Simulation summary

[r2SCAN+rVV10] methylated amorphous SiO2 (a model of SiOCH), with 2.8 Si-CH3 and 1.4 OH per nm², bis(N,N'-diisopropylacetamidinato)manganese adsorbed on a full inhibitor layer of (dimethylamino)trimethylsilane (bound by SiMe3(NMe2) + H* → SiC3H9* + C2H7N; 0.7 per nm²), 1.45 nm² cell (remark: one patch of a glass that a learned potential made; the slab may have a lower form): shortest distance from the molecule's H to the surface's H = 2.04 Å, height of the precursor's Mn above the undisturbed layer's top heavy atom = 0.9 Å, net Bader charge of the adsorbed molecule = 0.02 e
[r2SCAN+rVV10] amorphous HfO2 with an OH density of 6.7 per nm², holding the product of O-H* + MoOF4 → O-MoOF3* + HF, H2 adsorbed, surface cell area 1.19 nm² (remark: one patch of a glass that a learned potential made; the precursor's own reaction is doubtful): shortest distance from the molecule's H to the surface's H = 2.26 Å, net Bader charge of the adsorbed molecule = 0.00 e
[r2SCAN+rVV10] AlN(0001), with NH2 on three in four of the top Al atoms and NH3 on the rest, carrying the product of N-H* + Mo(NMe2)4 → N-Mo(NMe2)3* + HNMe2, H2 adsorbed, surface cell area 1.00 nm² (remark: the polar slab has an unscreened field; the precursor's own reaction is doubtful; the reference surface relaxed to a lower form): shortest distance from the molecule's H to the surface's H = 2.57 Å, net Bader charge of the adsorbed molecule = 0.00 e
[r2SCAN+rVV10] Si(100)-(2×1), with one H on each dimer atom, carrying the product of Ru(chd)(CO)3 → Ru(chd)(CO)2* + CO, H2 adsorbed, surface cell area 1.18 nm²: shortest distance from the molecule's H to the surface's H = 2.59 Å
[r2SCAN+rVV10] bare W(110), H2 adsorbed on a full inhibitor layer of (dimethylamino)trimethylsilane (bound by SiMe3(NMe2) → SiC5H14N* + ½ H2; 2.0 per nm²), 1.48 nm² cell: shortest distance from the molecule's H to the surface's H = 2.53 Å, net Bader charge of the adsorbed molecule = 0.00 e
[r2SCAN+rVV10] β-Si3N4(0001) with 6.0 OH and 6.0 NH per nm², carrying the product of O-H* + Mo(C6H6)2 → O-Mo(C6H6)(C6H6·H)*, H2 adsorbed, 1.50 nm² cell (remark: the slab has a lower form): shortest distance from the molecule's H to the surface's H = 2.45 Å, net Bader charge of the adsorbed molecule = 0.00 e
[r2SCAN+rVV10] TiN(111) with a complete layer of O on the next layer's N sites and H on every third O, carrying the product of O-H* + MoF6 → O-MoF5* + HF, H2 adsorbed, surface cell area 0.93 nm²: shortest distance from the molecule's H to the surface's H = 2.06 Å, net Bader charge of the adsorbed molecule = 0.01 e
[r2SCAN+rVV10] Cu2O(100) with 5.6 bridging OH per nm² (a model of copper's native oxide), tetrakis(dimethylamido)hafnium adsorbed on a full inhibitor layer of acetylacetone (enol) (bound by Hacac + OH* → C5H7O2* + H2O; 2.8 per nm²), less one molecule per cell,, 1.43 nm² cell: shortest distance from the molecule's H to the surface's H = 1.85 Å, height of the precursor's Hf above the undisturbed layer's top heavy atom = 1.6 Å, net Bader charge of the adsorbed molecule = 0.01 e
[r2SCAN+rVV10] 4H-SiC(0001), with one H on each top Si atom, bis(ethylbenzene)molybdenum adsorbed, 0.98 nm² cell (remark: crowded by its periodic images; on the hexagonally stacked one of this polytype's two terraces): shortest distance from the molecule's H to the surface's H = 2.29 Å, net Bader charge of the adsorbed molecule = 0.04 e